Simulation summary

Calculations on Sc4CuTe (P2_1/m, #11) with DFT (PBEsol) yield a density of states within about 0.4 eV of the Fermi level of 1.111 states/eV per atom.
Calculations on germanium incorporated on the aluminum sublattice (Ge_Al) in tau-manganese aluminum (P4/mmm, #123) (1/16 substitution) with r2SCAN meta-GGA yield a density of states within about 0.4 eV of the Fermi level of 0.502 states/eV per atom, a spin polarisation near the Fermi level of -37.57 % and a largest spin moment on one atom of 2.897 μB.
With HSE06 hybrid DFT, we obtain for a neutral Ge vacancy in Y4Pd3Ge (Pmm2) (32-atom cell) a density of states within about 0.4 eV of the Fermi level of 0.548 states/eV per atom.
With GFN1-xTB (tight binding), we obtain for ordered Zr2Se0.25S0.75 (Imm2, #44) a density of states within about 0.4 eV of the Fermi level of 2.930 states/eV per atom.
Calculations on the β-TiCu4(1 0 0) surface (6.7-Å-thick slab) with DFT (PBEsol) yield a density of states within about 0.4 eV of the Fermi level of 0.660 states/eV per atom.
With r²SCAN+D3(BJ)-ATM+SOC, we obtain for AuCu5Sn6 (R-3) a density of states within about 0.4 eV of the Fermi level of 0.323 states/eV per atom.
Calculations on CoNi7Ge4 (Pm, #6) with DFT (PBEsol) yield a density of states within about 0.4 eV of the Fermi level of 0.501 states/eV per atom.
Calculations on platinum incorporated on the indium sublattice (Pt_In) (6-fold site) in In3Se4 (R-3m, #166) (1/12 substitution) with rVV10 yield a density of states within about 0.4 eV of the Fermi level of 0.178 states/eV per atom.
Calculations on hafnium incorporated on the niobium sublattice (Hf_Nb) in CrTi2NbN4 (P2/m, #10) (1/4 substitution) with DFT (PBEsol) yield a density of states within about 0.4 eV of the Fermi level of 0.551 states/eV per atom, a spin polarisation near the Fermi level of 8.70 %, a net spin moment of the cell of 5.234 μB and a largest spin moment on one atom of 1.512 μB.
Calculations on scandium incorporated on the aluminum sublattice (Sc_Al) in Fe3Al (triiron aluminide) (Fm-3m, #225) (1/8 substitution) with r²SCAN+rVV10 yield a density of states within about 0.4 eV of the Fermi level of 0.710 states/eV per atom, a spin polarisation near the Fermi level of -50.36 %, a net spin moment of the cell of 59.17 μB and a largest spin moment on one atom of 2.709 μB.
With SG4, we obtain for As substituting for In in α′-Ag3In (Pm-3m) (1 in 8) a density of states within about 0.4 eV of the Fermi level of 0.328 states/eV per atom.
Calculations on Sc3Ni4Ge4 (Immm, #71) with DFT-LDA yield a density of states within about 0.4 eV of the Fermi level of 0.574 states/eV per atom.
With HSE06 hybrid DFT, we obtain for neutral helium in an interstitial position (He_i) in BaPt4In (F-43m, #216) (24-atom simulation cell) a density of states within about 0.4 eV of the Fermi level of 0.275 states/eV per atom.
Calculations on Ni substituting for Ge in MnCo2Ge (Fm-3m) (1 in 8) with r²SCAN+rVV10 yield a density of states within about 0.4 eV of the Fermi level of 0.440 states/eV per atom, a spin polarisation near the Fermi level of 35.71 %, a net spin moment of the cell of 42.02 μB and a largest spin moment on one atom of 3.229 μB.
With N12, we obtain for Zn substituting for Pd (site 4 of 5) in MnPd14Cu (P4/mmm) (1 in 28) a density of states within about 0.4 eV of the Fermi level of 1.305 states/eV per atom, a spin polarisation near the Fermi level of 4.36 % and a largest spin moment on one atom of 3.758 μB.
Calculations on antimony incorporated on the copper sublattice (Sb_Cu) in tetragonal SrCuO2 (dopant: Sb, 12.5%) with r²SCAN+SOC yield a density of states within about 0.4 eV of the Fermi level of 0.171 states/eV per atom.